clean (0001) surface of ruthenium, reaction RuO4 → RuO3* + O* at a full inhibitor layer of benzotriazole (bound by benzotriazole → C6H5N3*; 1.9 per nm²), less one molecule per cell,, at a gas pressure of 10 Pa, in a 1.57 nm² simulation cell / transition-state theory on r2SCAN+rVV10 (remark: not checked against measurements; from a constrained structure, not a true saddle; with estimated vibrations) / log10 of the net rate per site in s⁻¹, ignoring competing reactions (150 °C): 4.3 / log10 of the net rate per site in s⁻¹, ignoring competing reactions (250 °C): 4.3 / log10 of the net rate per site in s⁻¹, ignoring competing reactions (350 °C): 4.2
OH-terminated amorphous SiO2 (4.1 OH nm⁻²), reaction O-H* + HfCl4 → O-HfCl3* + HCl at a full inhibitor layer of trimethoxy(phenyl)silane (bound by SiPh(OMe)3 + H* → SiC8H11O2* + CH4O; 2.1 per nm²), less one molecule per cell,, at a gas pressure of 10 Pa, in a 1.45 nm² simulation cell / transition-state theory on rev-vdW-DF2//r2SCAN+rVV10 (remark: not checked against measurements; one patch of a glass that a learned potential made; the reference layer relaxed to a lower form; the slab has a lower form; with estimated vibrations) / log10 of the net rate per site in s⁻¹, ignoring competing reactions (150 °C): 4.1 / log10 of the net rate per site in s⁻¹, ignoring competing reactions (250 °C): 4.0 / log10 of the net rate per site in s⁻¹, ignoring competing reactions (350 °C): 3.6
clean (110) surface of tungsten, reaction Hf(NMe2)4 → C8H23HfN4* + H* (by C-H scission; Hf(NMe2)4 = tetrakis(dimethylamido)hafnium) at a full inhibitor layer of trimethoxy(propyl)silane (bound by Si(nPr)(OMe)3 → SiC5H13O2* + CH2O* + ½ H2; 2.0 per nm²), at a gas pressure of 10 Pa, in a 1.48 nm² simulation cell / transition-state theory on rev-vdW-DF2//r2SCAN+rVV10 (remark: not checked against measurements; an unconfirmed saddle; assumes that the H is carried off; the inhibitors move aside, over an unknown barrier; with estimated vibrations) / log10 of the net rate per site in s⁻¹, ignoring competing reactions (150 °C): -14.7 / log10 of the net rate per site in s⁻¹, ignoring competing reactions (250 °C): -13.2 / log10 of the net rate per site in s⁻¹, ignoring competing reactions (350 °C): -12.1
amorphous Si3N4 with 4.3 NH2 and 4.3 NH per nm², reaction N-H* + TiBr4 → N-TiBr3* + HBr, 1.16 nm² cell, gas at 10 Pa / transition-state theory on ωB97M-V//r2SCAN+rVV10 (remark: r2SCAN+rVV10 missed its lab check on sticking probabilities; includes a surface proton's move; its edge-sharing tetrahedra may be unusually reactive; one patch of a glass that a learned potential made; the adsorbed by-product has given its proton to another atom; the saddle may be that of another motion; the slab has a lower form) / log10 of the net rate per site in s⁻¹, ignoring competing reactions (150 °C): -3.2 / log10 of the net rate per site in s⁻¹, ignoring competing reactions (250 °C): -0.1 / log10 of the net rate per site in s⁻¹, ignoring competing reactions (350 °C): 2.0 / log10 of the net rate per site in s⁻¹, ignoring competing reactions (450 °C): 2.5
OH-terminated amorphous HfO2 (6.7 OH nm⁻²), reaction Hf(NMe2)4 → HfC8H24N4(H)* (in which the surface's O-H bond parts, with what it took from the surface in brackets; Hf(NMe2)4 = tetrakis(dimethylamido)hafnium) at a full inhibitor layer of ethanethiol (bound by EtSH + OH* → C2H5S* + H2O; 3.3 per nm²), at a gas pressure of 10 Pa, in a 1.19 nm² simulation cell / transition-state theory on optB88-vdW//r2SCAN+rVV10 (remark: not checked against measurements; an unconfirmed saddle; one patch of a glass that a learned potential made; the product can fall back, so it assumes a further step that takes 1 s; with estimated vibrations) / log10 of the net rate per site in s⁻¹, ignoring competing reactions (150 °C): -3.6 / log10 of the net rate per site in s⁻¹, ignoring competing reactions (250 °C): -6.9 / log10 of the net rate per site in s⁻¹, ignoring competing reactions (350 °C): -9.1
OH-terminated amorphous Al2O3 (7.2 OH nm⁻²), reaction O-H* + Hf(MeCp)2Me(OMe) → O-Hf(MeCp)2Me* + MeOH (Hf(MeCp)2Me(OMe) = methoxo(methyl)bis(methylcyclopentadienyl)hafnium), at a gas pressure of 10 Pa, in a 2.22 nm² simulation cell / transition-state theory on optB88-vdW//r2SCAN+rVV10 (remark: r2SCAN+rVV10 missed its lab check on sticking probabilities; a lower path may exist; includes a rearrangement of the surface; one patch of a glass that a learned potential made; the slab has a lower form; with estimated vibrations) / log10 of the net rate per site in s⁻¹, ignoring competing reactions (150 °C): 4.0 / log10 of the net rate per site in s⁻¹, ignoring competing reactions (250 °C): 2.9 / log10 of the net rate per site in s⁻¹, ignoring competing reactions (350 °C): 1.8 / log10 of the net rate per site in s⁻¹, ignoring competing reactions (450 °C): 0.9